First-principles data

* HfTaS2Te2 [P2/m], two-dimensional (2D) nanosheet, 2 layers thick: PBE+D3(BJ) electron work function 4.65 eV
* bismuth oxytelluride [I4/mmm], (100) slab, thickness t = 7.9 Å: PBE conduction band minimum below the vacuum level 3.47 eV
* CoNiAl2 [P2_1]: r2SCAN density of states N(E) averaged over approximately EF ± 0.2 eV 0.735 states/eV per atom
* HfPt3S3Se5, two-dimensional (2D) nanosheet: HSE06 (remark: doubtful) VBM depth below vacuum 5.83 eV